DFT results

intermetallic TiCuAl (P4/nmm), same cell size and shape as VCuAl by r2SCAN+SOC => density of states within about 0.2 eV of the Fermi energy 0.699 states/eV per atom
vanadium diboride (VB2) (R-3m), uniaxial strain ε = -1.6% along [0001] by vdW-DF3-opt1 => density of states within about 0.2 eV of the Fermi energy 0.192 states/eV per atom
potassium iridium sulfide (KIrS2) (R3m), uniaxial strain ε = +1.5% along [0001] by HSE06 => atomic volume 20.3 Å3/atom
intermetallic Mn3Co (Pm-3m) by r2SCAN (remark: doubtful) => E_f 0.45 eV atom⁻¹